Formula, Space group, Method, Calculated DD-RSH-CAM minimum direct gap minus fundamental gap [eV]
Sr2La2O5, Cmce, DD-RSH-CAM with spin-orbit coupling, 0.02
ZrSn₂O₆, "P3̄1m, trigonal", DD-RSH-CAM with spin-orbit coupling, 0.00
Mg2TeSe, R3m, DD-RSH-CAM with spin-orbit coupling, 0.00
ilmenite sodium metabismuthate, "R3̄, rhombohedral", DD-RSH-CAM with spin-orbit coupling, 0.08
rhombohedral lanthanum aluminum oxide, -, DD-RSH-CAM with spin-orbit coupling, 0.01
ordered Mg₀.₂₅Zn₀.₇₅Te, "I4̄2m, tetragonal", DD-RSH-CAM with spin-orbit coupling, 0.00
xenotime-type scandium orthoarsenate, -, DD-RSH-CAM with spin-orbit coupling, 0.00
ordered MgTe₀.₈S₀.₂, "I4̄m2, tetragonal", DD-RSH-CAM with spin-orbit coupling, 0.00
AsI7, P-421m, DD-RSH-CAM with spin-orbit coupling, 0.00
HfTiO4, P21212, DD-RSH-CAM with spin-orbit coupling, 0.00
ordered Mg₀.₅Cd₀.₂₅Zn₀.₂₅S, "I4̄2m, tetragonal", DD-RSH-CAM with spin-orbit coupling, 0.00
YSbO₄, "P1̄, triclinic", DD-RSH-CAM with spin-orbit coupling, 0.08
Mg₂CdTeS₂, "Cmc2₁, orthorhombic", DD-RSH-CAM with spin-orbit coupling, 0.00
Sr₃Ga₂As₄, "C2/c, monoclinic", DD-RSH-CAM with spin-orbit coupling, 0.11
alpha-aluminum trifluoride, -, DD-RSH-CAM, 0.00
MgGa₂GeN₄, "I4̄2m, tetragonal", DD-RSH-CAM with spin-orbit coupling, 0.00